At the r2SCAN level, triclinic Co$_{3}$Mn$_{2}$Ni$_{3}$Pt$_{3}$W [P$\bar{1}$] shows an average distance from W to its 12 nearest neighbors of 2.618 Å. At the r2SCAN level, orthorhombic CoRu$_{5}$TaW [Immm] shows an average distance from W to its 12 nearest neighbors of 2.697 Å.